formula & space group & case & functional & remark & result & observed \\
\hline
lead titanium oxide PbTiO$_{3}$ & P2/c & - & r²SCAN & - & theoretical electronic band gap 3.14 eV & - \\
indium aluminum tin oxide InAlSnO$_{4}$ & P4/nmm & - & r2SCAN+rVV10 & - & enthalpy of formation -2.07 eV atom⁻¹ & - \\
Mn-Fe-Ga compound MnFe$_{4}$Ga$_{3}$ & I4/mmm & - & r²SCAN & - & net spin moment 0.00 μB per atom & - \\
ruthenium boride Ru$_{2}$B$_{3}$ & P6$_{3}$/mmc & (20$\bar{2}$5) slab & r²SCAN & - & surface energy per unit area 2.92 J m⁻² & - \\
RuV2O7 & P21/c & - & r2SCAN+rVV10 & - & theoretical E$_{g}$ (direct) 0.28 eV & - \\
MnGa(AsO4)2 & I-4 & - & HSE06 & the magnetic order is undecided & maximum local magnetic moment 3.23 μB; μ_0M_s 0.24 T; energy of the lowest non-ferromagnetic order relative to the ferromagnetic state 0.0 meV per magnetic atom & - \\
Fe3TiO6 & Pna21 & - & r2SCAN+U & - & bulk modulus 168 GPa & - \\
Hf-Zn compound HfZn$_{3}$ & Fm$\bar{3}$m & (221) slab & r²SCAN & - & surface energy per unit area 1.13 J m⁻² & - \\
Ni$_{2}$TeS$_{2}$ & P1 & - & r2SCAN+rVV10 & the magnetic order is undecided & maximum local magnetic moment 0.62 μB; μ_0M_s 0.05 T; spin polarization ratio at the Fermi energy (absolute value) 40 % & - \\
strontium manganese cobalt germanide SrMn$_{2}$Co$_{2}$Ge$_{3}$ & P4mm & - & r²SCAN & not an altermagnet & current spin polarization along the optimal direction 0.00 %; largest altermagnetic band splitting 0.00 eV; average altermagnetic (AM) splitting of opposite-spin bands 0.000 eV & - \\
W$_{3}$GeSi$_{5}$ & P$\bar{4}$m2 & - & r²SCAN & - & enthalpy of formation -0.22 eV atom⁻¹ & - \\
platinum indium sulfide PtInS$_{4}$ & P$\bar{3}$ & - & r2SCAN+rVV10 & - & ρ$_{calc}$ 5.32 g/cm^3 & - \\
KCr3MnH12 & P1 & - & r²SCAN & - & ρ$_{calc}$ 2.42 g/cm^3; energy relative to competing phases 26 meV/atom; cohesive energy E$_{c}$ 2.56 eV atom⁻¹ & - \\
La4Ni3O10 & I4/mmm & - & r²SCAN & - & enthalpy of formation -2.68 eV atom⁻¹ & - \\
Ni-Rh-In compound Ni$_{4}$RhIn & P3m1 & (11$\bar{2}$2) slab & r²SCAN & - & surface energy per unit area 1.61 J m⁻² & - \\
lanthanum copper antimonide LaCu$_{3}$Sb$_{2}$ & P$\bar{3}$m1 & - & r2SCAN+rVV10 & - & mean atomic volume 20.0 Å^3/atom & - \\
Au2Ga3Al & C2221 & (110) surface & r²SCAN & - & electron work function 4.42 eV & - \\
barium magnesium titanium telluride BaMgTiTe$_{4}$ & I$\bar{4}$ & - & GLLB-SC & - & theoretical offset of the lowest direct bandgap above the fundamental bandgap with the GLLB-SC functional 0.00 eV & - \\
chromium oxide Cr$_{2}$O$_{3}$ & R32 & transition: Néel & HSE06 fit to orders & - & MFA antiferromagnetic ordering temperature T_N by total-energy mapping with the HSE06 hybrid functional 534 K; θ$_{CW}$ (HSE06, fit to magnetic configurations) -371 K; spin-wave bandwidth (HSE06, total-energy mapping) 124 meV; magnon velocity from HSE06 energy mapping 10.4 km s⁻¹ & Cr2O3 (R-3c): Curie-Weiss temperature = -493 K \\
beryllium manganese fluoride BeMn$_{2}$F$_{6}$ & Ccce & - & r2SCAN+U & - & net spin moment 0.00 μB per atom & - \\
yttrium silicide Y$_{5}$Si$_{2}$ & Pmc2$_{1}$ & - & r²SCAN & - & maximum local magnetic moment 0.18 μB; μ_0M_s 0.00 T; spin polarization ratio at the Fermi energy (absolute value) 0.00 %; energy of the lowest non-ferromagnetic order relative to the ferromagnetic state -6 meV per magnetic atom & - \\
magnesium niobium nitride Mg$_{2}$NbN$_{3}$ & C2/m & - & r²SCAN & - & ρ$_{calc}$ 4.88 g/cm^3; energy relative to competing phases 17 meV/atom; cohesive energy E$_{c}$ 5.26 eV atom⁻¹ & - \\
nickel tantalum oxide NiTaO$_{4}$ & I4$_{1}$md & - & HSE06 fit to orders, Monte Carlo & - & Curie temperature from HSE06 energy mapping 215 K & - \\
Ni-Pt compound Ni$_{6}$Pt$_{5}$ & P1 & - & r²SCAN & - & mean atomic volume 13.0 Å^3/atom & - \\